First-principles data

We ran transition-state theory on HSE06-D3(BJ)//r2SCAN+rVV10 on the reaction O-Si(SiCl3)Cl2* + H2O + NH3 → O-Si(SiCl3)Cl(OH)* + NH3·HCl (co-reactant's ligand exchange; following O-H* + Si2Cl6 → O-Si(SiCl3)Cl2* + HCl; the grafted Si is bonded to one O of the surface; SiCl3 = trichlorosilyl) on hydroxylated α-cristobalite SiO2(101) (single silanols, 4.9 OH/nm²) (simulation cell of area 1.63 nm²) (remark: r2SCAN+rVV10 missed its lab check on barriers; the products lie above the transition state) and found that its log10 of the rate constant (s⁻¹) for reaction from the adsorbed state at 100 °C is 9.4, its log10 of the rate constant (s⁻¹) for reaction from the adsorbed state at 200 °C is 10.0, its log10 of the rate constant (s⁻¹) for reaction from the adsorbed state at 300 °C is 10.4 and its log10 of the rate constant (s⁻¹) for reaction from the adsorbed state at 400 °C is 10.7.